Simulation summary

| Crystal | Symmetry | System | Method | Remark | Result |
|---|---|---|---|---|---|
| Cu1 F6 Rb1 | R3̄m | - | r2SCAN meta-GGA | - | hole mass (harmonic mean over directions) 4.107 m_e |
| CaB4O7 | Cmcm | - | DFT (PBEsol) | - | hole mass (harmonic mean over directions) 2.726 m_e |
| O12 W1 Y6 | R3̄ | - | r2SCAN meta-GGA | - | hole mass (harmonic mean over directions) 2.189 m_e |
| Ca3In2O6 | I4/mmm | - | r2SCAN meta-GGA | - | hole mass (harmonic mean over directions) 0.906 m_e; median energy of the optical transitions 7.808 eV |
| beta-BeO | - | (100)-plane biaxial strain: +2% | r2SCAN meta-GGA | - | hole mass (harmonic mean over directions) 3.447 m_e; median energy of the optical transitions 14.89 eV; energy relative to the unstrained cell 7.262 meV/atom; mean in-plane stress, positive in tension 8.374 GPa |
| C2H6Hg2O6Te2 | C2/c | at 6 GPa | r2SCAN+D4 | - | hole mass (harmonic mean over directions) 1.230 m_e |
| O1 Sr1 | P6₃/mmc | (112̄0)-plane biaxial strain: -2% | DFT-LDA | - | hole mass (harmonic mean over directions) 0.754 m_e; energy relative to the unstrained cell 8.599 meV/atom; mean in-plane stress, positive in tension -4.203 GPa |
| Li3VO4 | P2/c | - | GLLB-SC | - | hole mass (harmonic mean over directions) 1.859 m_e |
| SiF4 | C2/c | - | HSE06+D3 | doubtful | hole mass (harmonic mean over directions) 7.433 m_e |
| Ba2 Na2 Se1 Te2 | C2/m | - | DFT (PBEsol) | doubtful | hole mass (harmonic mean over directions) 0.482 m_e |
| Pt1 S4 Zr1 | P2/m | - | DFT-LDA | doubtful | hole mass (harmonic mean over directions) 0.630 m_e |
| O6 Sr1 Te1 Zr1 | P312 | pressurized to 9 GPa | r2SCAN meta-GGA | doubtful | hole mass (harmonic mean over directions) 6.516 m_e |
| Cd1 Se4 Te2 Zn5 | P31m | (0001)-plane biaxial strain: -0.8% | DFT (PBEsol) | - | hole mass (harmonic mean over directions) 0.223 m_e; energy relative to the unstrained cell 1.318 meV/atom; mean in-plane stress, positive in tension -0.932 GPa |
| W2MoSe6 | P-6m2 | -0.75% biaxial strain in the (0001) plane | SCAN | doubtful | hole mass (harmonic mean over directions) 1.053 m_e |
| Pb2 S1 Te2 Zn1 | I4/mmm | - | r2SCAN meta-GGA | - | hole mass (harmonic mean over directions) 0.171 m_e |
| monoclinic Y2O3 | C2/m | at 10 GPa | GLLB-SC | - | hole mass (harmonic mean over directions) 1.845 m_e |
| Ag2 Cl6 Na1 Sc1 | R3 | pressurized to 6 GPa | DFT (PBEsol) | doubtful: two programs disagree under PBEsol | hole mass (harmonic mean over directions) 2.581 m_e |
| As1 Au1 K1 Rb1 | P2₁/m | - | r2SCAN meta-GGA | doubtful | hole mass (harmonic mean over directions) 1.788 m_e |
| Al5InP2As4 | P3m1 | +2% uniaxial strain along [1-100] | TM | - | hole mass (harmonic mean over directions) 0.307 m_e; uniaxial stress, positive in tension 2.086 GPa |
| Bi1 O6 Pb2 Sc1 | Fm3̄m | fixed Pb₂ScNbO₆ cell | r2SCAN meta-GGA | doubtful | hole mass (harmonic mean over directions) 0.888 m_e |
| Ir2 S1 Se1 Sn2 | Pc | (010)-plane biaxial strain: -2.4% | r2SCAN meta-GGA | - | hole mass (harmonic mean over directions) 0.369 m_e; energy relative to the unstrained cell 20.93 meV/atom; mean in-plane stress, positive in tension -7.372 GPa |
| O8 Sc1 Te2 Tl1 | P3̄m1 | - | MS0 | doubtful | hole mass (harmonic mean over directions) 3.528 m_e |
| Ca1 O6 Pb2 Ti1 | P4mm | (001)-plane biaxial strain: -0.75% | DFT (PBEsol) | - | hole mass (harmonic mean over directions) 0.674 m_e; energy relative to the unstrained cell 0.483 meV/atom; mean in-plane stress, positive in tension -0.817 GPa |
| GeHfO3 | Pm-3m | at 12 GPa | DFT-LDA | doubtful | hole mass (harmonic mean over directions) 1.579 m_e |